{"formula": "Nb3CS2", "sg": "P-3m1", "case": "at 9 GPa", "xc": "LAK", "calculated E_gap [eV]": 0.0}
{"formula": "GaAlIn6S8", "sg": "Amm2", "case": "(010)-plane biaxial strain: +2.4%", "xc": "MACE-MPA-0 (machine-learned potential)", "strain energy per atom [meV/atom]": 5.001, "⟨σ_∥⟩ (tension positive) [GPa]": 1.220}